Simulation summary

OH(ads) on (Al,Co)-terminated CoAl(110) with AlCl(ads) already present at 6.6 nm⁻², 0.91 nm² cell by r2SCAN+rVV10//rev-vdW-DF2 (remark: the same calculation in rev-vdW-DF2 missed its lab check on clean surfaces; the slab's lower magnetic state isn't used) => formation energy (reference species: H2O(g), H2(g)) -0.84 eV, adsorption energy difference from the bare surface (positive if weaker) 0.24 eV
amorphous phase of In-Ga-Zn-O with 1:3:2 cation stoichiometry, O atom (bonded to 1 In and 2 Ga; 1.56 Å from the defect) at interstitial H (charge +1; as a hydroxyl; nearest metals Ga at 2.3 Å, Zn at 2.4 Å, Zn at 2.4 Å, Ga at 2.7 Å and Zn at 2.7 Å) by LAK on r2SCAN geometries (remark: such values missed their lab check; a learned potential made the glass; the sign means little, as η is near 1) => electric quadrupole coupling constant C_Q of the O-17 nucleus -4.24 MHz
gas-phase dissociative electron attachment e⁻ + La(NH2)(NMe2)2 → La(NMe2)2⁻ + NH2 by PBE0-D3(BJ)//ωB97X-D3(BJ) (remark: not checked against measurements) => thermochemical threshold at 0 K 3.33 eV
amorphous oxide of In and Ga in the atomic ratio 2:1, In atom (with a share of the trapped electrons; neighbours O at 2.17, 2.21, 2.26, 2.32 and 2.36 Å; nearest metal In at 2.87 Å; 2.81 Å from the defect) at interstitial H (charge -1; as a hydroxyl; nearest metals Ga at 2.4 Å, In at 2.5 Å, In at 2.7 Å, In at 2.7 Å and In at 2.8 Å) by r2SCAN meta-GGA (remark: not checked against measurements; a learned potential made the glass; metals trap two of the electrons, and in HSE06 such forms are almost never as stable as charge +1; without the cell's charged background, about 0.2 eV higher per unit of positive charge; with the core hole its sign may differ) => initial-state In 1s core-level binding energy shift relative to the In average in the defect-free film 0.21 eV, initial-state In 1s core-level binding energy shift relative to the same atom in the defect-free structure 0.37 eV
the gas-phase protolysis Pt(MeCp)(CH3)3 + CH3SH → Pt(CH3S)(CH3)3 + MeCpH, MeCpH: 1-methylcyclopentadiene by transition-state theory with Eckart tunneling on PW6B95-D3(BJ)//ωB97X-D3(BJ) (remark: the same calculation in ωB97M-V missed its lab check on rates; part of the path wasn't followed, so the barrier may be higher) => log₁₀ of the rate coefficient in cm³ molecule⁻¹ s⁻¹ at 100 °C in the high-pressure limit -21.9, log₁₀ of the rate coefficient in cm³ molecule⁻¹ s⁻¹ at 200 °C in the high-pressure limit -20.4, log₁₀ of the rate coefficient in cm³ molecule⁻¹ s⁻¹ at 300 °C in the high-pressure limit -19.5, log₁₀ of the rate coefficient in cm³ molecule⁻¹ s⁻¹ at 400 °C in the high-pressure limit -18.7
hydroxylated wurtzite ZnO(0001), with 5.6 bridging OH per nm², reaction O-H* + InEt3 → O-InEt2* + C2H6 (first ligand exchange), 1.08 nm² cell by rev-vdW-DF2//r2SCAN+rVV10 (remark: r2SCAN+rVV10 missed its lab check on barriers; the polar slab has an unscreened field) => transition-state energy relative to the separated reactants -0.96 eV, reverse barrier (largest rise from a minimum to a saddle) 1.26 eV
Ni at the Ir(111)/3C-SiC(111) coincidence interface with Si-terminated SiC, one solute atom per 0.77 nm², matched at 4:3 surface cells, rotated by 30°, SiC strained by 1.9% and 1.9% by DFT (PBEsol) (remark: the same calculation in r2SCAN missed its lab check; an idealized interface, with no sites tried inside the SiC; the conductor would break within itself first) => solute-induced change in the work of separation per solute atom in the Rice-Wang model, solute on the Ir side after fracture (negative = embrittling) 0.13 eV
excess Mo atom in non-crystalline As2Se3, charge +5, Fermi level at mid-gap, mean over cells' lowest sites by DD-PBE0 on r2SCAN geometries (remark: not checked against measurements; a learned potential made the glass; the guest binds to a flaw of the glass in some cells) => insertion energy relative to an isolated Mo atom -2.02 eV